Calculated properties

1. orthorhombic TiNiSi (100) surface (space group Pnma), 9.2 Å film: PET-OMat-S (machine-learned potential) surface energy σ 2.52 J/m^2
2. Al1 K1 Mo2 O8 (10-10) surface (space group P-3m1), 9.7 Å film: MS2 (remark: doubtful: it includes the strain energy of another functional's geometry) surface energy σ 2.14 J/m^2
3. corundum-type Rh2O3 (0001) surface, 4.7 Å film: revTPSS (remark: doubtful: it includes the strain energy of another functional's geometry) surface energy σ 1.37 J/m^2
4. ordered Hf0.5Ti0.5Ge (010) surface (space group Amm2), 5.7 Å film: PET-MAD-S 1.6 (machine-learned potential) surface energy σ 1.60 J/m^2
5. FePtNi2 (space group P-6m2), (11-20) surface, 7.9 Å film: SevenNet-l3i5 (machine-learned potential) surface energy σ 1.96 J/m^2
6. Pd2 Ti1 Zn1 (110) surface (space group P4/mmm), 6.8 Å film: PBEsol surface energy σ 1.42 J/m^2
7. ordered Hf0.5Ti0.5O2 (001) surface (space group C2/m), 14.5 Å film: rev-vdW-DF2 (remark: doubtful: it includes the strain energy of another functional's geometry) surface energy σ 1.05 J/m^2
8. hexagonal CdSe (11-20) surface, 8.6 Å film: PBEsol surface energy σ 0.30 J/m^2
9. ordered GaAs0.5Sb0.5 (11-20) surface (space group P3m1), 6.3 Å film: vdW-DF2 (remark: doubtful: it includes the strain energy of another functional's geometry) surface energy σ 0.36 J/m^2
10. wurtzite GaAs (10-10) surface (space group P63mc), 17.5 Å film: bond-order (force field) surface energy σ 0.94 J/m^2; vs measured: GaAs (F-43m): surface energy = 0.87 J/m² ((110) face, fracture energy, fracture experiments)
11. N2 Si1 W1 (11-20) surface (space group P3m1), 5.8 Å film: MACE-MPA-0 (machine-learned potential) surface energy σ 1.83 J/m^2
12. Al1 B2 N2 P1 (100) surface (space group Imm2), 8.0 Å film: PBEsol surface energy σ 0.75 J/m^2